Calculated properties

Al₄AgLa₂Si₃ (P4̄m2) by r2SCAN => optical dielectric constant (real part, 633 nm) -6.3, imaginary part of the dielectric constant at a wavelength of 633 nm 21
ZnSr₄Si₃ (Pmm2) by r2SCAN => optical dielectric constant (real part, 633 nm) 7.3, imaginary part of the dielectric constant at a wavelength of 633 nm 9.9
Al₄Sr₃Si₂ (C2/m) by r2SCAN => optical dielectric constant (real part, 633 nm) 11, imaginary part of the dielectric constant at a wavelength of 633 nm 14
AuPtLa₂Ge₄ (Amm2) by r2SCAN => optical dielectric constant (real part, 633 nm) 1.1, imaginary part of the dielectric constant at a wavelength of 633 nm 17
PdCs₂At₆ (Fm3̄m) by r2SCAN+rVV10 => optical dielectric constant (real part, 633 nm) -0.20, imaginary part of the dielectric constant at a wavelength of 633 nm 1.9
Zn₃Au₄Sc (P4/mmm) by r2SCAN => optical dielectric constant (real part, 633 nm) -9.7, imaginary part of the dielectric constant at a wavelength of 633 nm 14
Ir₂Rh₅Cr (I4/mmm) by r2SCAN => optical dielectric constant (real part, 633 nm) -25, imaginary part of the dielectric constant at a wavelength of 633 nm 40
Ga₂PtSr (Cmcm) by r2SCAN => optical dielectric constant (real part, 633 nm) -7.4, imaginary part of the dielectric constant at a wavelength of 633 nm 16
Rh3CuIn2 (P4/mmm) by r2SCAN => optical dielectric constant (real part, 633 nm) -1.5, imaginary part of the dielectric constant at a wavelength of 633 nm 21
AuMnSb (F4̄3m) by r2SCAN => optical dielectric constant (real part, 633 nm) -3.7, imaginary part of the dielectric constant at a wavelength of 633 nm 21
LaYRu2Sn2 (Cm) by r2SCAN => optical dielectric constant (real part, 633 nm) 1.3, imaginary part of the dielectric constant at a wavelength of 633 nm 19
Lu5Sn3O (P63/mcm) by r2SCAN => optical dielectric constant (real part, 633 nm) 9.7, imaginary part of the dielectric constant at a wavelength of 633 nm 16
SnRhY (Pnma) by r2SCAN => optical dielectric constant (real part, 633 nm) 5.7, imaginary part of the dielectric constant at a wavelength of 633 nm 13
LaYAgAl (F-43m) by r2SCAN => optical dielectric constant (real part, 633 nm) 0.75, imaginary part of the dielectric constant at a wavelength of 633 nm 17
Bi₄InSr₂ (P4̄m2) by r2SCAN+rVV10 => optical dielectric constant (real part, 633 nm) 5.5, imaginary part of the dielectric constant at a wavelength of 633 nm 5.8
In₂Pd₃Mg (P3̄m1) by r2SCAN => optical dielectric constant (real part, 633 nm) -7.3, imaginary part of the dielectric constant at a wavelength of 633 nm 3.0
LaSr₇ (Fm3̄m) by r2SCAN => optical dielectric constant (real part, 633 nm) -6.8, imaginary part of the dielectric constant at a wavelength of 633 nm 10
In₃NiBa (I4mm) by r2SCAN => optical dielectric constant (real part, 633 nm) -2.9, imaginary part of the dielectric constant at a wavelength of 633 nm 15
Nb₂TiSi₆ (C222) by r2SCAN => optical dielectric constant (real part, 633 nm) 17, imaginary part of the dielectric constant at a wavelength of 633 nm 17
NbHf₃N (Pm3̄m) by r2SCAN => optical dielectric constant (real part, 633 nm) -3.4, imaginary part of the dielectric constant at a wavelength of 633 nm 20
BaCa2Au3 (Cmmm) by r2SCAN => optical dielectric constant (real part, 633 nm) -4.4, imaginary part of the dielectric constant at a wavelength of 633 nm 4.8
Ga₂In₂Ag (P4/mbm) by r2SCAN => optical dielectric constant (real part, 633 nm) -33, imaginary part of the dielectric constant at a wavelength of 633 nm 21
Ru₂Y₃Ge₃ (Cmcm) by r2SCAN => optical dielectric constant (real part, 633 nm) 4.3, imaginary part of the dielectric constant at a wavelength of 633 nm 14
MnLaO₃ (R3̄c) by r2SCAN+U => optical dielectric constant (real part, 633 nm) -0.14, imaginary part of the dielectric constant at a wavelength of 633 nm 1.9